DFT results

compound, symmetry, system, theory, remark, result
amorphous Al2O3 with 7.2×10¹⁴ OH/cm², -, "tetrakis(dimethylamido)molybdenum adsorbed on a full inhibitor layer of bis(dimethylamino)dimethylsilane (bound by SiMe2(NMe2)2 + H* → SiC4H12N* + C2H7N; 1.8 per nm²), less one molecule per cell,, in-plane cell area 1.11 nm²", optB88-vdW//r2SCAN+rVV10, not checked against measurements; includes a rearrangement of the surface; its electronic state is in doubt; one patch of a glass that a learned potential made; the slab has a lower form, "molecular adsorption energy, E(surface + molecule) − E(surface) − E(molecule) -1.58 eV"
gas-phase reaction MoOCl4 + SiH3OH → Mo(OSiH3)(OH)Cl4, -, "second reactant: a molecular model of a lone silanol, in its smallest model; surface modeled: silica", transition-state theory with Eckart tunneling on PW6B95-D3(BJ)//ωB97X-D3(BJ) (ωB97X-V for some structures), not checked against measurements, base-10 logarithm of the limiting high-pressure rate constant k∞ in cm³ molecule⁻¹ s⁻¹ at 100 °C -27.4; base-10 logarithm of the limiting high-pressure rate constant k∞ in cm³ molecule⁻¹ s⁻¹ at 200 °C -24.8; base-10 logarithm of the limiting high-pressure rate constant k∞ in cm³ molecule⁻¹ s⁻¹ at 300 °C -23.0; base-10 logarithm of the limiting high-pressure rate constant k∞ in cm³ molecule⁻¹ s⁻¹ at 400 °C -21.7
4H-SiC (P63mc) with B on 2.08% of the C sites (1.0×10²¹ cm⁻³), -, "periodic array of neutral dopants, site beside 4 Si (quasi-cubic), at the undoped r2SCAN lattice, site symmetry 3m, no spin-orbit coupling", LAK on r2SCAN geometries, "not checked against measurements; another form is close in energy, and other methods may prefer it; the mass is rough, as the band is strongly mixed", zone-folding-corrected Fermi velocity ratio vF(doped)/vF(undoped band) 0.75
YAuPb, F-43m, geometry optimized at the r²SCAN level, PBEsol, "its Fermi surface is small, so slight doping could change this greatly; it has a gap, or nearly one, in some functional, so may be no metal", "product of bulk resistivity and electron mean free path, ρ₀λ, for constant mean free path 359 ×10⁻¹⁶ Ω m²"
gaseous SF3Br, -, name: bromotrifluorosulfur, ωB97M-V//ωB97X-D3(BJ), -, S(3p) character of the attached electron's orbital at the anion's equilibrium geometry 58 %; Br(4p) character of the attached electron's orbital at the anion's equilibrium geometry 22 %; F(2p) character of the attached electron's orbital at the anion's equilibrium geometry 17 %; excess-electron orbital RMS radius (optimised anion) 1.8 Å
S substituting for Ti at the metastable form of the coincidence interface of C54 TiSi2(001) with N-terminated wurtzite AlN(000-1), -, "substituting on the most compressed Ti site, one solute atom per 0.79 nm², matched at 4:9 surface cells, rotated by 0.1°, AlN strained by 2.5% and 1.9%, with a the shortest axis and c the longest", r²SCAN, "not checked against measurements; an idealized interface, with no sites tried inside the AlN; the clean interface may be only metastable; the solute relaxes over 1 Å off that site", segregation energy from substitutional solution in the TiSi2 bulk (negative when the solute is bound) -2.05 eV
wurtzite AlN co-doped with Ca (16.7% of cation sites) and Ge (16.7% of cation sites), -, "fully relaxed, single Al32Ca8Ge8N48 SQS", LDA, not checked against measurements, a 3.194 Å; lattice constant c 5.097 Å
amorphous Si3N4 surface with 4.3 NH2 nm⁻² and 4.3 NH nm⁻², -, "reaction N-H* + IiPr → N* and (IiPr·H)* (IiPr = 1,3-diisopropylimidazol-2-ylidene), surface cell area 2.33 nm², p = 10 Pa", transition-state theory on optB88-vdW//r2SCAN+rVV10, "r2SCAN+rVV10 missed its lab check on sticking probabilities; its edge-sharing tetrahedra may be unusually reactive; one patch of a glass that a learned potential made; the product can fall back, so it assumes a further step that takes 1 s; the slab has a lower form", "log10 of the net turnover frequency in s⁻¹ at 150 °C, neglecting competing reactions -4.2; log10 of the net turnover frequency in s⁻¹ at 250 °C, neglecting competing reactions -5.4; log10 of the net turnover frequency in s⁻¹ at 350 °C, neglecting competing reactions -6.8; log10 of the net turnover frequency in s⁻¹ at 450 °C, neglecting competing reactions -7.8"
t-phase (P42/nmc) ZrO2 with Y dopants on 6.25% of cation sites and both compensating (1.56%) and uncompensated (3.12%) vacancies on the O sublattice, -, "fully relaxed, single Zr30Y2O61 SQS", r2SCAN+rVV10, -, mass density 6.015 g/cm³; effective polar phonon frequency ω_eff 232 cm-1
bond scission in Ta(HCl)NCl* to give TaNCl* and HCl* on the N-terminated ε-TaN(10-11) slab, -, -, optB88-vdW//rev-vdW-DF2, the same calculation in rev-vdW-DF2 missed its lab check; a reactant or product has no intact minimum, transition-state energy relative to the adsorbed reactant 0.34 eV
an isolated pair of neutral Ga and Sn atoms, -, "lowest electronic state found, relative to the separate atoms", scalar-relativistic Hartree-Fock, not checked against measurements, V(r = 0.7 Å) 734.0 eV; V(r = 0.8 Å) 455.5 eV; V(r = 0.9 Å) 284.7 eV; V(r = 1 Å) 175.9 eV; V(r = 1.1 Å) 110.0 eV; V(r = 1.2 Å) 70.08 eV
reaction RuCl(NH2)(g) + e⁻ → RuCl(g) + NH2⁻(g), -, -, r2SCAN-D4//ωB97X-D3(BJ), not checked against measurements, 0 K thermochemical threshold energy 2.65 eV
amorphous Ta2O5 with 4.7×10¹⁴ OH/cm², -, "reaction MoCl5 → MoCl4* + Cl* at a full inhibitor layer of acetylacetone (enol) (bound by Hacac + OH* → C5H7O2* + H2O; 3.1 per nm²), less one molecule per cell,, surface cell area 1.27 nm², p = 10 Pa", transition-state theory on r2SCAN+rVV10, "not checked against measurements; from a constrained structure, not a true saddle; one patch of a glass that a learned potential made; the reference layer relaxed to a lower form; the slab has a lower form; with estimated vibrations", "log10 of the prefactor of the reaction from the adsorbed state in s⁻¹ at 400 °C 13.2; log10 k_fwd (k_fwd in s⁻¹, adsorbed reactant) at 400 °C 9.4"
O at the Σ19 (331)[1-10] symmetric tilt grain boundary in fcc Cu, -, 0.9 solute atoms per nm², PBEsol, the same calculation in r2SCAN missed its lab check, "lowest segregation energy E_seg,min with respect to the most stable solute site in bulk Cu (negative if bound) -1.11 eV"
Mo(CO)6 adsorbate on non-crystalline SiO2 with an areal density of 4.1 OH groups per nm², -, "undissociated, 0.69 molecules/nm²", ωB97M-V//r2SCAN+rVV10, "the same calculation in r2SCAN+rVV10 missed its lab check; one small patch, and a learned potential made the glass; the surface is metastable, as it has a lower form", "E_slab+ads − E_slab − E_ads,free -0.78 eV"
"W (110), bare", -, "bis(cyclopentadienyl)dimethylhafnium adsorbed on a full inhibitor layer of pyridine (bound by pyridine → C5H4N* + ½ H2; 4.7 per nm²), surface cell area 1.48 nm², p = 10 Pa", transition-state theory on r2SCAN+rVV10, not checked against measurements; with estimated vibrations, "log10(θ) at adsorption-desorption equilibrium for the intact molecule, 250 °C, reactions ignored -8.2"